Simulation summary

r2SCAN+SOC gives Zr₃TaC₂ (space group No. 164) a near-Fermi-level density of states (DOS, window half-width ≈ 0.4 eV) of 0.691 states/eV per atom and a formation energy referenced to the P-3m1 phases of Ta₂C and Zr₂C of 38.41 meV per atom.

DFT-r2SCAN predicts that Ca incorporated on the Zn sublattice in ZnCN₂ (space group No. 5) (1 in 8) has a lattice parameter a of 10.42 angstrom, a unit cell dimension b of 8.864 angstrom, a lattice constant c of 5.475 angstrom, an average nearest-neighbor distance at the 4-coordinate dopant site of 2.336 angstrom and a relative change in volume per atom of 3.154 %.